Calculated properties

zinc tungstate (ZnWO$_4$) (P2/c), temperature: 300, mass of: W, mass: 92.9 | Boltzmann equation in PET-MAD, on a structure that the potential relaxed and DFT didn't, with W's mass set to 92.9 | direction-averaged lattice thermal conductivity κ$_{lat}$ at 300 K from the phonon BTE with a machine learning potential and one element's atomic mass altered: 3.78 W m⁻¹ K⁻¹ | phonon thermal conductivity κ$_{ph}$ in the best heat-conducting direction at 300 K with the mass of one atomic species altered (Boltzmann transport, machine learning interatomic potential): 5.70 W m⁻¹ K⁻¹ | smallest principal value of the MLIP-based BTE lattice thermal conductivity tensor at 300 K with the mass of one element artificially altered: 2.19 W m⁻¹ K⁻¹ | lattice thermal conductivity anisotropy ratio κ$_{max}$/κ$_{min}$ at 300 K (BTE, machine-learned potential, one element's mass changed): 2.61 | MLIP-BTE mean phonon thermal conductivity κ$_{ph}$ at 300 K with no isotopic disorder and the atomic mass of one element replaced: 3.80 W m⁻¹ K⁻¹ | phonon ⟨Γ/ω⟩ at 300 K (MLIP, BTE, modified mass for one element): 3.33 %